A neutral V-on-Re antisite in VRe2TaO8 in Cmmm (24-atom cell) was studied in PBE (remark: doubtful), where its D(E) averaged from about 0.4 eV below to about 0.4 eV above E_F equals 0.388 states/eV per atom, its DOS spin polarization near E_F equals 13.64 %, its cell spin magnetic moment equals 2.186 μ_B and its max. atomic spin moment m_s equals 1.279 μ_B.

HfNbC2 in Pmmn was studied in LDA, where its D(E) averaged from about 0.2 eV below to about 0.2 eV above E_F equals 0.318 states/eV per atom.

A 2D sheet of Bi2Se2Te was studied in rSCAN, where its IP equals 6.28 eV.

Ca2OsH6 in Fm-3m was studied in PBEsol, where its cell volume per atom equals 10.2 Å³/atom.

Within HSE03, a sheet of BiSbTe3 in C2/m (2 layers) is found to have an IP of 4.97 eV.

Within WC, the (110) surface of Fe5Co4Ni in P4/mmm (5.9 Å film) is found to have a max. atomic spin moment m_s of 3.024 μ_B.

Within SevenNet-0 (machine-learned potential), ordered NiGe0.5Si0.5 in Pmc2_1 is found to have a cell volume per atom of 12.9 Å³/atom.

A neutral O vacancy (site 1 of 4) in Y2TaNbO8 in C2 (24-atom cell) was studied in r²SCAN, where its calculated largest energy gap near the Fermi level equals 2.694 eV and its calculated highest occupied to lowest unoccupied eigenvalue gap equals 1.223 eV.

Within LDA, PdNiSi2 in Pmn2_1 is found to have a D(E) averaged from about 0.2 eV below to about 0.2 eV above E_F of 0.291 states/eV per atom.

A neutral Te vacancy in Ge4SSe2Te in Pm (32-atom cell) was studied in HSE06@PBE, where its calculated largest energy gap near the Fermi level equals 0.880 eV and its calculated highest occupied to lowest unoccupied eigenvalue gap equals 0.880 eV.

Within LDA, a sheet of 1T-SnSe2 in P-3m1 (1 layer) is found to have an energy of cleavage of 0.22 J m⁻².

The (10-10) surface of ScInGa2O6 in P-3m1 (11.5 Å film) was studied in PBE+rVV10L, where its calculated direct band gap equals 1.988 eV.